Simulation summary

formula & space group & system & functional & result \\
\hline
SF4 & P2/c & - & r2SCAN+rVV10 & density 2.24 g/cm^3; atomisation energy per atom 3.04 eV/atom \\
Ti2NbH7 & P-3m1 & - & r2SCAN meta-GGA & magnetic moment per atom 0.0 μB per atom \\
NaBiTeSe & #216 & - & HSE06 hybrid DFT & calculated E$_{gap}$ 1.8 eV \\
GeSbSe & #52 & temperature: 600, bands: hse06, carriers: electrons, doping: 19 & r2SCAN's bands fitted to HSE06's (with spin-orbit coupling) & band-gap energy of the bands employed, from HSE06 with spin-orbit coupling (SOC) 1.41 eV \\
CuO & P42/m & temperature: 300 & Boltzmann equation in r2SCAN+U & mean fractional linewidth ⟨Γ/ω⟩ at T = 300 K from the r2SCAN+U phonon Boltzmann equation 0.92 %; κ$_{C}$/(κ$_{P}$ + κ$_{C}$) at T = 300 K (r2SCAN+U phonon BTE) 1.60 % \\
Nb2VB6 & R-3m & - & r2SCAN meta-GGA & heat of formation -0.7 eV/atom \\
Sr$_{4}$PbTe$_{5}$ & #166 & carriers: holes, per-atom: 0.1 & r2SCAN meta-GGA & r2SCAN T$_{c}$ for p-type doping of 0.1 holes per atom 0.0 K; superconducting T$_{c}$ from an anisotropic r2SCAN calculation at a hole concentration of 0.1 per atom 0.4 K; e-ph coupling parameter for 0.1 doped holes per atom using the r²SCAN functional 0.33; logarithmic average phonon frequency ω$_{log}$ at 0.1 holes per atom in r2SCAN 7.4 meV \\
ordered Hf$_{0.5}$Zr$_{0.5}$N & #123 & - & r2SCAN meta-GGA & magnetic moment per atom 0.0 μB per atom \\
SrCaCo$_{2}$N$_{2}$ & #123 & - & HSE06 hybrid DFT & calculated E$_{gap}$ 0.8 eV \\
CsKAs & #166 & - & r2SCAN meta-GGA & ε$_{∞}$ (r2SCAN) 6.44 \\
Sc18O4N13H & P4/mmm & - & r2SCAN meta-GGA & width of the transparency window above the lowest plasmon 0.00 eV; spectral bandwidth of optical hyperbolicity 0.00 eV; CIE 1976 a,b chroma 40; L* colour parameter 41; CIELAB red–green component 40; b* (yellowness/blueness) 2 \\
Nd2LuGa5O12 & I-42d & - & r2SCAN meta-GGA & density 6.95 g/cm^3; energy above the convex hull of competing phases 2 meV atom⁻¹ \\
Bi$_{4}$MgO$_{9}$ & #13 & - & HSE06 hybrid DFT & magnetic moment per atom 0.0 μB per atom \\
La3Cu3Bi4 & I-43d & - & r2SCAN+rVV10 & magnetic moment per atom 0.0 μB per atom \\
Na2YScSe4 & R-3m & - & HSE06 hybrid DFT & calculated E$_{gap}$ 2.5 eV \\
KSrNi2H6 & Fm-3m & - & r2SCAN, from the optical spectrum & Drude plasma frequency 3.01 eV \\